Calculated properties

HISS+SOC run on Pt₂AgCu₅ (space group P4/mmm, No. 123) finished: average DOS within approximately ±0.2 eV of the Fermi level = 0.230 states/eV per atom
WC run on Y₄Sc₂C₃ (space group C2/m, No. 12) finished: average DOS within approximately ±0.2 eV of the Fermi level = 0.923 states/eV per atom
WC run on TiZn (space group P4/nmm, No. 129), at the lattice parameters of TiAg finished: average DOS within approximately ±0.2 eV of the Fermi level = 0.914 states/eV per atom
HSE06 hybrid DFT run on Sr2CaZn3 (space group P4/mmm) finished: average DOS within approximately ±0.2 eV of the Fermi level = 0.603 states/eV per atom
DFT (PBEsol) run on NiSn2 (space group Fm-3m) finished: average DOS within approximately ±0.2 eV of the Fermi level = 0.401 states/eV per atom, average Fermi velocity = 8.402 10⁵ m/s, polycrystalline shear modulus in the Voigt-Reuss-Hill approximation = 35.12 GPa, VRH Young's modulus = 93.87 GPa, C11 = 160.0 GPa, C12 = 63.43 GPa
vdW-DF-cx run on Pt2Te (space group P63/mmc), +3% uniaxial strain along [1-100] finished: average DOS within approximately ±0.2 eV of the Fermi level = 0.505 states/eV per atom
DFT (PBEsol) run on AgZr2Al (space group P4/mmm) finished: average DOS within approximately ±0.2 eV of the Fermi level = 0.784 states/eV per atom, average Fermi velocity = 3.694 10⁵ m/s, polycrystalline shear modulus in the Voigt-Reuss-Hill approximation = 50.06 GPa, VRH Young's modulus = 131.0 GPa, C11 = 149.9 GPa, C12 = 88.09 GPa
r2SCAN meta-GGA run on SrMgAg₅ (space group I4̄m2, No. 119), -0.75% uniaxial strain parallel to [001] finished: average DOS within approximately ±0.2 eV of the Fermi level = 0.366 states/eV per atom, strain energy = 0.320 meV atom⁻¹, uniaxial tensile stress (negative in compression) = -0.703 GPa
DFT (PBEsol) run on TaNb₂TiN₄ (space group P3m1, No. 156), at the lattice parameters of TaNb₂VN₄ finished: average DOS within approximately ±0.2 eV of the Fermi level = 0.331 states/eV per atom
SG4 run on HfTiSi₄ (space group C2/m, No. 12) finished: average DOS within approximately ±0.2 eV of the Fermi level = 0.511 states/eV per atom
MS-B86bl run on ZrCoNiZn (space group F4̄3m, No. 216) finished: average DOS within approximately ±0.2 eV of the Fermi level = 0.839 states/eV per atom, average Fermi velocity = 2.990 10⁵ m/s
LDA (VWN) run on YPt3P (space group P4mm), -1% biaxial strain in the (001) plane finished: average DOS within approximately ±0.2 eV of the Fermi level = 0.420 states/eV per atom
r2SCAN meta-GGA run on NbTaWMo (space group Cmm2) finished: average DOS within approximately ±0.2 eV of the Fermi level = 0.687 states/eV per atom, average Fermi velocity = 5.849 10⁵ m/s, Drude plasma energy ħω_p averaged over directions = 7.276 eV, orientationally averaged ρλ figure of merit = 7.311 10⁻¹⁶ Ω m²
r2SCAN meta-GGA run on ZrRu₃B (space group Pm3̄m, No. 221) finished: average DOS within approximately ±0.2 eV of the Fermi level = 0.441 states/eV per atom
r2SCAN+SOC run on HfTiAu₂ (space group P4mm, No. 99), at 7.5 gigapascals finished: average DOS within approximately ±0.2 eV of the Fermi level = 0.473 states/eV per atom, average Fermi velocity = 4.567 10⁵ m/s
BEEF-vdW run on Cu₂PdZn₄ (space group I4/mmm, No. 139), at the lattice parameters of Ir₂PdZn₄ finished: average DOS within approximately ±0.2 eV of the Fermi level = 0.393 states/eV per atom
HSE06 hybrid DFT run on LuAu₂In (space group Fm3̄m, No. 225) finished: average DOS within approximately ±0.2 eV of the Fermi level = 0.344 states/eV per atom, average Fermi velocity = 10.23 10⁵ m/s
HSE06 hybrid DFT run on SnPbGe₃Si₃ (space group Pm, No. 6), ε_biax = +2% in the (001) plane finished: average DOS within approximately ±0.2 eV of the Fermi level = 0.022 states/eV per atom, strain energy = 9.120 meV atom⁻¹, half-trace of the in-plane stress tensor (compression negative) = 2.845 GPa
HSEsol run on TbRu₂B₂ (space group I4/mmm, No. 139) finished: average DOS within approximately ±0.2 eV of the Fermi level = 0.245 states/eV per atom, spin polarization near the Fermi level = 9.74 %, largest local magnetic moment (spin contribution) = 6.049 μ_B
WC run on LaPd₂Ga (space group P6₃/mmc, No. 194) finished: average DOS within approximately ±0.2 eV of the Fermi level = 0.525 states/eV per atom
AM05 run on LaCuZn₂Al (space group Imm2, No. 44) finished: average DOS within approximately ±0.2 eV of the Fermi level = 0.737 states/eV per atom
DFT (PBEsol) run on LuPdCuSn (space group F-43m), on the lattice of ScPdCuSn finished: average DOS within approximately ±0.2 eV of the Fermi level = 0.317 states/eV per atom, average Fermi velocity = 6.387 10⁵ m/s
DFT-LDA run on bcc vanadium, -1.5% uniaxial strain parallel to [111] (remark: doubtful: the average over energy may be far from the value at the Fermi level itself, and can even change the other way) finished: average DOS within approximately ±0.2 eV of the Fermi level = 1.793 states/eV per atom
optB88-vdW run on Tl₂VF₆ (space group Fm3̄m, No. 225), uniaxially strained by +1.6% along [111], zero transverse strain (remark: doubtful: the average over energy may be far from the value at the Fermi level itself, and can even change the other way) finished: average DOS within approximately ±0.2 eV of the Fermi level = 0.876 states/eV per atom
optB88-vdW run on alpha-tin (space group Fd3̄m, No. 227) finished: average DOS within approximately ±0.2 eV of the Fermi level = 0.086 states/eV per atom
r2SCAN meta-GGA run on AlB2 (space group P6/mmm), -1% uniaxial strain along [0001] finished: average DOS within approximately ±0.2 eV of the Fermi level = 0.113 states/eV per atom, strain energy = 1.307 meV atom⁻¹, uniaxial tensile stress (negative in compression) = -5.127 GPa
optB88-vdW run on InGa₃As₂Sb₂ (space group R3m, No. 160) finished: average DOS within approximately ±0.2 eV of the Fermi level = 0.039 states/eV per atom
DFT-LDA run on SrLaYAg (space group P4mm), on the lattice of CaLaYAg finished: average DOS within approximately ±0.2 eV of the Fermi level = 0.980 states/eV per atom
r2SCAN meta-GGA run on Pt₅Al (space group Cmmm, No. 65) finished: average DOS within approximately ±0.2 eV of the Fermi level = 0.774 states/eV per atom
r2SCAN+rVV10 run on TaRhNiLi (space group I4̄m2, No. 119) finished: average DOS within approximately ±0.2 eV of the Fermi level = 0.405 states/eV per atom, average Fermi velocity = 4.875 10⁵ m/s
r2SCAN meta-GGA run on PtCd₂ (space group Cmcm, No. 63) finished: average DOS within approximately ±0.2 eV of the Fermi level = 0.321 states/eV per atom, Drude plasma energy ħω_p averaged over directions = 7.199 eV, orientationally averaged ρλ figure of merit = 10.39 10⁻¹⁶ Ω m²
optB88-vdW run on Hf₂ZrS₄Te₂ (space group P3m1, No. 156), at 4 gigapascals finished: average DOS within approximately ±0.2 eV of the Fermi level = 0.273 states/eV per atom